* Rb2AgNbS4, (010) film, about 14 Å thick, with Se for the outermost S: HISS+SOC electron affinity (EA) 3.03 eV
* antifluorite K2Po, (111) surface, slab thickness = 4.8 Å: HSE06 electron affinity (EA) 1.52 eV
* tetragonal In2PBi (space group I-42d, tetragonal), (110) surface, slab thickness = 6.7 Å: HISS+SOC electron affinity (EA) 4.22 eV
* CdSnGe2O6 (space group C2/c), (001) surface, 10.5 Å film: HSE06 electron affinity (EA) 3.53 eV
* orthorhombic YMoN3 (space group Ama2, orthorhombic), (100) surface, slab thickness = 11.2 Å: HSEsol electron affinity (EA) 2.69 eV
* tetragonal Cs2HgF4 (space group I4/mmm, tetragonal), (001) surface, slab thickness = 7.1 Å: WC electron affinity (EA) 2.08 eV
* monoclinic Na2HOBr (space group P21/m, monoclinic), (010) surface, slab thickness = 7.4 Å: HISS+SOC electron affinity (EA) 1.62 eV
* rhombohedral MgI2 (space group R-3m, rhombohedral), freestanding sheet, layer count 2: optB86b-vdW electron affinity (EA) 2.93 eV
* trigonal ordered Hg0.25Zn0.75S (space group P3m1, trigonal), (11-20) surface, slab thickness = 3.9 Å: LDA electron affinity (EA) 3.74 eV
* AsSBr (space group P21/m), sheet, 1 layer: r2SCAN+D3(BJ)-ATM electron affinity (EA) 4.72 eV
* monoclinic Rb2NaMnO4 (space group P21/m, monoclinic), (010) surface, slab thickness = 14.9 Å: HSEsol electron affinity (EA) 2.09 eV
* rhombohedral In2Ga2N3As (space group R3m, rhombohedral), (11-20) surface, slab thickness = 8.9 Å: r2SCAN electron affinity (EA) 4.64 eV